* 6-cation-layer CeO₂(100) slab (fluorite, Fm-3m) in vacuum, with 3 HF taken up on each face per 29 Å² cell: r2SCAN+rVV10 (remark: not checked against measurements) ECoN in cation layer 1 from the surface (mean of both sides) 7.9, ECoN in cation layer 2 from the surface (mean of both sides) 8.0, ECoN in cation layer 3 from the surface (mean of both sides) 8.0